Simulation summary

rev-vdW-DF2//r2SCAN+rVV10 run on Si0.5Ge0.5(100)-(2×1), with one F on each dimer atom, etch step F(g) → F (on its neighbour Ge), with none of the surface's bonds parted (the first reaction of F• near the Ge-Ge back bond of (*Ge)(*Si)GeF2; once the site has reacted with 1 F2), near the site: one Ge atom starts bonded to Si at 2.37, Ge at 2.43, Ge at 2.44, Ge at 2.45 Å, 1.22 nm² cell (remark: not checked against measurements; its electronic state is in doubt; one random arrangement of the alloy) finished: E(product) − E(separated reactants) = -3.12 eV
RPBE run on Mg diffusion along the Σ13 (320)[001] symmetric tilt grain boundary in fcc Cu (remark: the same calculation in r2SCAN missed its lab check) finished: activation energy Q for diffusion parallel to [001], incl. any defect formation = 1.23 eV, activation energy Q for diffusion parallel to [2-30], incl. any defect formation = 1.53 eV, change in diffusion activation energy from bulk to boundary (direction of lowest activation energy) = -0.31 eV, Qgb − Qv + E_seg (minimum over directions, E_seg < 0 for segregation) = -0.93 eV
RPBE run on copper adatom on iron (100) (remark: the same calculation in r2SCAN+rVV10 missed its lab check on metal adatoms) finished: ΔE_ads from the free atom (negative = exothermic) = -2.734 eV
optB88-vdW//rev-vdW-DF2 run on H loss from adsorbed CH3OH to give CH2OH* and H* on Ir(211) after preadsorption of 1.6 C5H5 per nm², surface cell area 1.82 nm² (remark: the same calculation in rev-vdW-DF2 missed its lab check on clean surfaces' barriers; the clean surface's cell may differ in width) finished: TS energy shift, covered minus clean surface, gas-referenced = 0.11 eV
optB88-vdW//rev-vdW-DF2 run on the reaction Al(CH3)* → Al* + CH3* on Al-terminated γ-TiAl(110) precovered with 15.3 Al per nm², 1.37 nm² cell (remark: the same calculation in rev-vdW-DF2 missed its lab check on clean surfaces' barriers) finished: activation energy (Ea) relative to the adsorbed reactant state = 0.74 eV, reverse activation barrier from the separately adsorbed products = 0.78 eV, TS energy shift, covered minus clean surface, gas-referenced = -0.40 eV
DFT-r2SCAN run on zinc blende gallium(III) phosphide (F-43m), Re(Ga) center, lowest-energy structure taken separately for each charge (remark: not checked against measurements) finished: isotropic elastic dipole in charge state 0 (positive for lattice expansion) = -0.8 eV
r2SCAN+rVV10 run on originally bare (010) face of alpha-MoO3 after uptake of 7.0 HCl molecules per square nanometer, 1.29 nm² surface cell (remark: a rebuilt layer, which a real surface needn't reach; the slab may be too thin) finished: avg. Bader partial charge prior to modification, surface O binding 3 added H = -0.70 e, mean QTAIM (Bader) atomic charge of surface O in the modified surface, 3 added H attached = -1.23 e
r2SCAN ΔSCF run on BN (boron nitride) (F-43m), Si(B)–C(B) pair, charge 0, atom: N with 1 C at 1.53 Å, 2 B at 1.53 Å and 1 Si at 1.70 Å, 1.5 Å from the defect (remark: such values missed their lab check) finished: N 1s core-level shift relative to the perfect crystal = 0.37 eV, initial-state component of the nitrogen 1s XPS chemical shift, referenced to the defect-free host = 0.61 eV, final-state contribution to the N 1s core-level shift relative to the perfect crystal = -0.24 eV